Calculated properties

| Compound | Symmetry | Case | Functional | Remark | Trajectory maximum of E_pot − E_pot(perfect crystal) [eV] |
|---|---|---|---|---|---|
| Si₃N₄ | - | N recoil, β-Si₃N₄ structure, PKA off the threefold axes with 3 Si neighbors, 182-atom supercell, 0 K, recoil direction [0.1 -0.05 -0.05 1], 38° from the direction to a bonded neighbor, impact parameter 1.1 Å with the Si atom 1.4 Å ahead, single trajectory, PKA energy 20.6 eV | RPBE on r2SCAN geometries | not checked against measurements | 16.44 |
| Si | Fd-3m | recoiling Si atom, bonded to 4 Si, 144-atom cell at 0 K, kicked along [-1 -0.48 0.9], 16° from pointing at a bonded neighbour, on a line that passes 0.7 Å from the Si atom 2.3 Å ahead, one trajectory after a recoil of 14.3 eV | HSE06 on r2SCAN geometries | not checked against measurements | 12.71 |